DFT results

* SiH2 on O-precovered Ru(0001) (quarter monolayer, hcp hollows, 2×2 periodicity), 0.99 intact molecules per nm²: rev-vdW-DF2 (remark: a bond of the surface opens) minimum Si-Ru distance between adsorbate Si and surface Ru 2.41 angstrom
* cyclo[C(CH2CH3)(SiI2)CHCHCHCH] on Ru/Si-terminated CsCl-type RuSi(110): rev-vdW-DF2 nearest surface Ru distance from adsorbate Si 2.32 angstrom, nearest surface Ru distance from adsorbate I 2.79 angstrom, maximum C-C bond length within the adsorbate 1.53 angstrom, r(C–Si) within the adsorbate 1.97 angstrom, longest intra-adsorbate Si-I bond length 2.81 angstrom